Formula & Symmetry & Case & Method & Remark & Result \\
\hline
kesterite Cu$_{2}$ZnGeTe$_{4}$ & - & Sn on the Zn site, 1 in 4 & optB88-vdW & doubtful: it includes the strain energy of another functional's geometry & substitution energy 0.9 eV \\
Ca6HfO8 & Fm-3m & - & MACE-MPA-0 (machine-learned potential) & - & bulk modulus 103 GPa \\
AlB2-type titanium diboride & - & S on the B site, 1 in 16 & PBEsol & - & near-Fermi-level density of states (DOS, window half-width ≈ 0.4 eV) 0.264 states/eV per atom \\
tetragonal HfZrCN & I-4m2 & neutral N-site vacancy, 32-atom cell, from the pure elements & HSE06 & doubtful: it includes the strain energy of another functional's geometry & formation enthalpy 3.6 eV \\
tetragonal Sc$_{4}$CoNi$_{3}$ & P4/mmm & - & PET-OMat-S (machine-learned potential) & - & bulk modulus 107 GPa \\
cubic SrMgRh$_{4}$ & F-43m & neutral Rh-site vacancy, 24-atom cell & r2SCAN+D3(BJ)-ATM & - & near-Fermi-level density of states (DOS, window half-width ≈ 0.4 eV) 0.907 states/eV per atom \\
Cd4MnS4Se & I-4 & (100) surface, 4.6 Å film & r²SCAN & - & ionisation energy 5.8 eV \\
cubic V$_{6}$IrAl & Pm-3 & neutral Ir-site vacancy, 32-atom cell & LDA & - & near-Fermi-level density of states (DOS, window half-width ≈ 0.4 eV) 1.143 states/eV per atom \\
monoclinic NbMo$_{3}$As$_{6}$ & Cm & - & PET-OMAD-S (machine-learned potential) & - & modulus of rigidity (Hill average) 72.79 GPa; VRH-averaged elastic modulus E 181.6 GPa; frequency of the highest optical mode at Γ in the computed cell 312.3 1/cm; ΔE$_{mix}$ vs. C2/m Mo$_{2}$As$_{3}$ and C2/m Nb$_{2}$As$_{3}$ -6.112 meV atom⁻¹; isotropic Poisson ratio (VRH) 0.247; longitudinal acoustic velocity (polycrystalline average) 5.212 km s⁻¹ \\
Y2InN & Cmcm & (001) surface, 12.0 Å film & r2SCAN+SOC & - & near-Fermi-level density of states (DOS, window half-width ≈ 0.2 eV) 0.574 states/eV per atom \\
tetragonal FePt$_{4}$ & I4/m & - & MACE-MPA-0 (machine-learned potential) & - & mean atomic volume 15 Å³ per atom \\
monoclinic ordered LiBr$_{0.5}$I$_{0.5}$ & Cm & Cl on the Br site (site 1 of 2), 1 in 12 & r²SCAN & - & calculated largest gap near E$_{F}$ 4.863 eV; calculated HOMO-LUMO gap 4.863 eV \\
monoclinic Sn$_{4}$PtS$_{9}$Se & Cm & - & HSE06+D3 & - & calculated largest gap near E$_{F}$ 2.264 eV; calculated HOMO-LUMO gap 2.264 eV \\
3R-LaCuO$_{2}$ & - & Ti on the Cu site, 1 in 8 & PBEsol & doubtful & substitution energy -0.2 eV \\
monoclinic Pb$_{4}$Hf$_{3}$TiO$_{12}$ & Pm & Sb on the Pb site (site 3 of 3), 1 in 8 & HSE06 & - & a-axis lattice constant 4.143 angstrom; cell length b 11.62 angstrom; c 5.882 angstrom; ⟨d⟩ from the doped site to its 3 NNs 2.009 angstrom; ΔV$_{atom}$/V$_{atom}$ 1.359 % \\
rhombohedral Ru$_{2}$CoNi$_{2}$Al$_{3}$ & R3m & (11-20) face, 10.2 Å film & HSE06 & - & calculated band gap 0.0 eV \\